crystal; case; functional; remark; result
AgTaO3 perovskite; fully relaxed, space group R-3c, pseudocubic a ≤ b ≤ c, single-domain response at constant strain, 0 K; DFT-PBEsol; "the same calculation in r2SCAN+rVV10 missed its lab check; the soft mode is very sensitive to the pseudopotentials"; "static relative permittivity ε_r (lowest principal value) 267; middle eigenvalue of the static dielectric tensor 293; ε_static (largest eigenvalue) 487"
rutile TiO2 with 1 Ti replaced by Mg and 1 oxygen vacancy in a supercell of 8 formula units; coherent (101) epitaxy on MoO2, most stable of the configurations tested, P1, ideal rutile setting, single-domain state at 0 K, strain held fixed; r2SCAN+rVV10 with PBEsol's Born charges and ε∞; "this method missed its lab check; for one orientation of the dopants; the cell is polar, so this may be a frozen ferroelectric's response; undoped rutile TiO2 comes out much too soft"; "static relative permittivity ε_r (lowest principal value) 53.8; middle eigenvalue of the static dielectric tensor 75.6; ε_static (largest eigenvalue) 152"
rutile-structured TiO2 with Ti-site Hf substitution (1 in 8 f.u.); single-domain (001) film, 0% epitaxial strain, C2/m phase, parent rutile axes a ≤ b, T = 0 K, fixed strain; DFT-PBEsol; "the same calculation in r2SCAN+rVV10 missed its lab check; undoped rutile TiO2 comes out much too soft"; "static relative permittivity ε_r (lowest principal value) 152; middle eigenvalue of the static dielectric tensor 243; ε_static (largest eigenvalue) 338"
rutile TiO2 with 2 Ti replaced by Bi and 1 oxygen vacancy in a supercell of 16 formula units; lowest-energy configuration found, relaxed at zero stress, space group Cm, ideal rutile axes a ≤ b, single domain, clamped, 0 K; r2SCAN+rVV10 with PBEsol's Born charges and ε∞; "this method missed its lab check; the rutile cell can't hold a distortion that may lower it; the cell is polar, so this may be a frozen ferroelectric's response; undoped rutile TiO2 comes out much too soft"; "static relative permittivity ε_r (lowest principal value) 73.5; middle eigenvalue of the static dielectric tensor 202; ε_static (largest eigenvalue) 308"
perovskite (SrTiO3)_8 cell with 1 O missing and Ga occupying 2 of the Ti positions; lowest arrangement found, stress-free, space group Pmm2, pseudocubic axes a ≤ b ≤ c, single domain at 0 K and fixed strain; r2SCAN+rVV10 with PBEsol's Born charges and ε∞; "this method missed its lab check; a very soft mode makes the permittivity uncertain along one axis; functionals disagree over twofold along one direction; the cell is polar, so this may be a frozen ferroelectric's response; its symmetry isn't settled; omits the quantum motion that keeps real SrTiO3 non-polar"; "static relative permittivity ε_r (lowest principal value) 132; lower bound on the middle principal static permittivity 130; ε_static (largest eigenvalue) 500"
(111)-oriented SrTiO3/SrHfO3 perovskite superlattice; period of 1 + 3 cation planes, relaxed to zero stress, P21/c, pseudocubic frame with a ≤ b ≤ c, mechanically clamped single-domain response at 0 K; r2SCAN+rVV10 with PBEsol's Born charges and ε∞; "not checked against measurements; omits the quantum motion that keeps real SrTiO3 non-polar"; "static relative permittivity ε_r (lowest principal value) 34.6; middle eigenvalue of the static dielectric tensor 40.2; ε_static (largest eigenvalue) 45.3"
perovskite KNbO3; (001) film at +3% biaxial strain, space group Amm2, pseudocubic axes a ≤ b, single domain at 0 K and fixed strain; DFT-PBEsol; "the same calculation in r2SCAN+rVV10 missed its lab check; the cell is polar, so this may be a frozen ferroelectric's response"; "static relative permittivity ε_r (lowest principal value) 13.5; middle eigenvalue of the static dielectric tensor 20.4; ε_static (largest eigenvalue) 59.3"
a (100) superlattice of rutile TiO2 and HfO2; 5 and 1 cation planes in turn, stress-free, space group P2/m, the ideal rutile cell's axes, single domain at 0 K and fixed strain; DFT (LDA); "the same calculation in r2SCAN+rVV10 missed its lab check; the rutile cell can't hold a distortion that may lower it; functionals disagree on whether it's polar; undoped rutile TiO2 comes out much too soft"; "static relative permittivity ε_r (lowest principal value) 107; middle eigenvalue of the static dielectric tensor 143; ε_static (largest eigenvalue) 5740"